First-principles data

As1 Ba1 O8 P1 Zr1 [Cm] ((001) biaxial strain, ε = -1.6%) was studied in DFT (PBEsol), where its strain energy equals 2.843 meV atom⁻¹ and its mean in-plane stress σ_∥ (positive = tensile) equals -1.864 GPa.

Within MACE-MPA-0 (machine-learned potential), alpha-cristobalite SiO2 ((001) biaxial strain, ε = +0.5%) is found to have a strain energy of 0.145 meV atom⁻¹ and a mean in-plane stress σ_∥ (positive = tensile) of 0.309 GPa.

Within BEEF-vdW, wurtzite GaN [P63mc] ((11-20) biaxial strain, ε = +3%) is found to have a strain energy of 22.81 meV atom⁻¹ and a mean in-plane stress σ_∥ (positive = tensile) of 10.09 GPa.

Within DFT (PBEsol), Mg5 Te6 Zn1 [P-31m] (under uniaxial strain of +2% in the [0001] direction, other dimensions fixed) is found to have a strain energy of 2.964 meV atom⁻¹ and a uniaxial tensile stress (negative in compression) of 1.752 GPa.

zinc-blende AlP [F-43m] (ε_[110] = -1%, uniaxial) was studied in DFT (r2SCAN), where its strain energy equals 0.900 meV atom⁻¹ and its uniaxial tensile stress (negative in compression) equals -1.406 GPa.

Within r2SCAN+D3(BJ)-ATM, Ag1 Au1 Cl6 [R-3] ((0001) biaxial strain, ε = -0.5%) is found to have a strain energy of 0.102 meV atom⁻¹ and a mean in-plane stress σ_∥ (positive = tensile) of -0.127 GPa.

stannite Cu2ZnGeS4 [I-42m] (ε_[001] = +2.4%, uniaxial) was studied in DFT-LDA, where its strain energy equals 2.198 meV atom⁻¹ and its uniaxial tensile stress (negative in compression) equals 1.698 GPa.

ordered ZnS0.25Se0.75 [I-42m] (ε_[001] = +1%, uniaxial) was studied in r2SCAN+rVV10+SOC, where its strain energy equals 0.356 meV atom⁻¹ and its uniaxial tensile stress (negative in compression) equals 0.533 GPa.